Calculated properties

## Bi2In3S7 (space group Cmc21)
r2SCAN+rVV10 results
plasma frequency along a: 1.23 eV
plasma frequency along b: 1.06 eV
plasma frequency along c: 2.18 eV
highest plasma frequency of any direction: 2.18 eV

## YTlSn (space group I41/amd)
r2SCAN+rVV10 results
plasma frequency along a: 4.33 eV
plasma frequency along b: 4.33 eV
plasma frequency along c: 3.34 eV
highest plasma frequency of any direction: 4.33 eV

## ScIn₂Se₄ (space group R3̄m, rhombohedral)
r2SCAN+rVV10 results
plasma frequency along a: 2.35 eV
plasma frequency along b: 2.35 eV
plasma frequency along c: 2.34 eV
highest plasma frequency of any direction: 2.35 eV

## BiPtSe (space group P213)
r2SCAN+rVV10 results
plasma frequency along a: 3.46 eV
plasma frequency along b: 3.46 eV
plasma frequency along c: 3.46 eV
highest plasma frequency of any direction: 3.46 eV

## HfSiAs (space group P4/nmm, tetragonal)
r2SCAN+rVV10 results
plasma frequency along a: 6.18 eV
plasma frequency along b: 6.18 eV
plasma frequency along c: 2.70 eV
highest plasma frequency of any direction: 6.18 eV

## Li₃InGe (space group R3m, rhombohedral)
r2SCAN+rVV10 results
plasma frequency along a: 3.16 eV
plasma frequency along b: 3.16 eV
plasma frequency along c: 2.38 eV
highest plasma frequency of any direction: 3.16 eV

## AcIn₄ (space group Imma, orthorhombic)
r2SCAN+rVV10 results
plasma frequency along a: 4.64 eV
plasma frequency along b: 3.81 eV
plasma frequency along c: 4.11 eV
highest plasma frequency of any direction: 4.64 eV

## Nb3B2 (space group P4/mbm)
r2SCAN+rVV10 results
plasma frequency along a: 4.24 eV
plasma frequency along b: 4.24 eV
plasma frequency along c: 5.39 eV
highest plasma frequency of any direction: 5.39 eV